crystal; system; theory; remark; core-level O 1s binding-energy shift (relative to its element's mean in the defect-free film) [eV]
non-crystalline InGaZnO₄; "O atom (of a hydroxyl; neighbours Ga at 1.87 Å (which has 5 O), In at 2.10 Å (6 O); H at 0.995 Å; 1.0 Å from the defect) at interstitial H (charge +1; as a hydroxyl; nearest metals Ga at 2.3 Å, In at 2.6 Å, Ga at 2.6 Å, Zn at 2.7 Å and Ga at 2.9 Å)"; LAK ΔSCF on r2SCAN geometries; "a learned potential made the glass; without the cell's charged background, about 0.2 eV higher per unit of positive charge"; 1.66